Within LDA, cubic VCr in Pm-3m, cubic is found to have a B0 of 256 GPa. Within PET-OMat-S (machine-learned potential), orthorhombic CoCu5 in Cmmm, orthorhombic is found to have a B0 of 149 GPa. monoclinic ordered Sn0.5Ge0.5As in Cm, monoclinic was studied in MACE-MPA-0+D3(BJ) (machine-learned potential), where its B0 equals 41 GPa. Within PBEsol, trigonal Co3Ag2Ni3 in P3m1, trigonal is found to have a B0 of 188 GPa.